1. Sn10Ge26Se64 glass: r2SCAN with HSE06's shift (remark: a learned potential made the glass) optical constant n at 1550 nm 2.662
2. 29.7Y2O3·31.9SiO2·15.2Lu2O3·23.2HfO2 glass: r2SCAN with HSE06's shift (remark: a learned potential made the glass) calculated optical band gap Eg from the Tauc plot 5.54 eV, optical constant n at 633 nm 1.897
3. amorphous Sb31As12Te57: r²SCAN (remark: a learned potential made the glass) static dielectric constant ε0 43.6
4. 37In2O3·42.5SnO2·20.5ZrO2 glass: r2SCAN with HSE06's shift (remark: a learned potential made the glass) optical constant n at 633 nm 2.100
5. amorphous Co87Zr7B6: r²SCAN (remark: a learned potential made the glass) density (d) 8.532 g cm⁻³, mean coordination number ⟨r⟩ 12.5, average bond length 2.531 Å, formation energy 0.0326 eV/atom
6. amorphous Ta59Al21Si14Ti6 oxide: r2SCAN with HSE06's shift (remark: a learned potential made the glass) calculated optical band gap Eg from the Tauc plot 4.65 eV, optical constant n at 633 nm 1.976
7. Zr0.63Hf0.17Sr0.13Al0.07O1.223N0.408 glass: r²SCAN (remark: a learned potential made the glass) static dielectric constant ε0 23.4
8. amorphous Co83B12Cr5: r²SCAN (remark: a learned potential made the glass) density (d) 8.449 g cm⁻³, mean coordination number ⟨r⟩ 12.3, average bond length 2.456 Å, formation energy 0.0917 eV/atom